When the Y₂PdGe(010) surface [No. 38] (7.7 Å thick) is calculated with HSE12, the electronic DOS in a window of about ±0.2 eV centered on the Fermi energy is 0.347 states/eV per atom.
We ran r²SCAN on the (11-20) surface of CoPd3 [R-3m] (4.0 Å film) and found that its net magnetization is 0.83 μB per atom.
When the PtNi₈(110) surface [No. 139] (10.6 Å thick) is calculated with GGA-PBEsol, the workfunction is 5.05 eV.
When substitutional cadmium on the zinc site in ordered CaMg₀.₅Zn₁.₅ [No. 166] (1 in every 12 substituted) is calculated with HSE12s, the electronic DOS in a window of about ±0.4 eV centered on the Fermi energy is 0.505 states/eV per atom.
We ran HISS on the SrMg₂Ag₄(100) surface [No. 139] (3.6 Å thick) (remark: doubtful: it includes the strain energy of another functional's geometry) and found that its surface energy is 0.89 J/m2.
When ordered Ga₀.₅Al₀.₅P₀.₇₅Sb₀.₂₅ [No. 156] is calculated with GGA-PBEsol, the bulk elastic modulus is 74 GPa.
We ran vdW-DF2 on an isolated sheet of LiSnBr₃ [No. 36] (2-layer-thick film) and found that its cleavage energy is 0.18 J/m2.
We ran r²SCAN on substitutional carbon on the nitrogen site (next to 2 Nb and 4 Zr) in Zr₂TiNb₂N₅ [No. 107] (1 in every 25 substituted) and found that its substitution energy E_sub is 1.39 eV.
We ran PBEsol+D3 on the Sr₂AsI(112̄0) surface [No. 166] (13.7 Å thick) (remark: doubtful: it includes the strain energy of another functional's geometry) and found that its surface energy is 0.81 J/m2.
We ran r²SCAN on SrNiS₃ [No. 194] and found that its calculated density is 3.966 g cm⁻³, its ⟨dNN⟩ is 2.459 Å, its cell parameter a is 6.398 Å, its lattice parameter c is 5.729 Å and its mean separation ⟨d⟩ between sulfur and its 2 closest neighbors is 2.274 Å.
We ran HSE on the TaNbMnB₄(010) surface [No. 44] (8.0 Å thick) and found that its calculated band gap is 0.00 eV.
We ran MACE-MPA-0 (machine-learned potential) on BeZn₂STe₂ [No. 186] and found that its formation energy from the elements is -0.53 eV/atom.
We ran MACE-MPA-0 (machine-learned potential) on the YbNi₄P₂(001) surface [No. 136] (7.1 Å thick) and found that its surface energy is 1.86 J/m2.
When the (001) surface of Ni5Cu6 [C2/m] (10.7 Å film) is calculated with EAM (force field), the surface energy is 2.74 J/m2.
We ran r2SCAN+SOC on Mg₂TiIr₅B₂ [No. 127] (remark: doubtful) and found that its electronic DOS in a window of about ±0.4 eV centered on the Fermi energy is 0.217 states/eV per atom.
When a neutral Zn vacancy in FeIr4ZnGa2 [P4/mmm] (32-atom cell) is calculated with r2SCAN+rVV10, the electronic DOS in a window of about ±0.4 eV centered on the Fermi energy is 0.276 states/eV per atom, the degree of spin polarisation around EF is 16.98 %, the total spin moment per cell is 16.93 μ_B and the largest on-site spin moment is 3.411 μ_B.
We ran GGA-PBEsol on substitutional cobalt on the nickel site in normal spinel NiAl₂O₄ (12.5% Co doping) and found that its degree of spin polarisation around EF is -99.94 %, its total spin moment per cell is 17 μ_B and its largest on-site spin moment is 2.484 μ_B.
We ran r²SCAN on LaAg8Te6 [R-3] and found that its atomic volume is 27.4 Å³ per atom.
We ran PET-OMat-S (machine-learned potential) on Y4Cd4AlGa3 [Imm2] and found that its formation energy from the elements is -0.45 eV/atom.
We ran BEEF-vdW on Ta₂Mo₉ [No. 2] and found that its electronic DOS in a window of about ±0.4 eV centered on the Fermi energy is 0.525 states/eV per atom.
When the Hf₅Pd₃(110) surface [No. 123] (11.4 Å thick) is calculated with MVS, the workfunction is 3.88 eV.
When the Mo₄BSi(110) surface [No. 124] (8.1 Å thick) is calculated with r²SCAN, the ⟨dNN⟩ is 2.334 Å, the z_max − z_min of the slab's atomic positions is 7.285 Å and the shortest interatomic contact is 2.297 Å.
We ran HSE on a neutral sulfur vacancy defect (next to 1 Cu, 1 Ga and 2 Mn) in CuMnGaS₃ [No. 1] (36-atom supercell, referenced to the pure elements) (remark: doubtful: it includes the strain energy of another functional's geometry) and found that its energy of formation is 2.72 eV.
We ran GGA-PBEsol on the (010) surface of Na2ZnPH [P21/m] (9.9 Å film) and found that its calculated direct gap Eg,dir is 1.707 eV.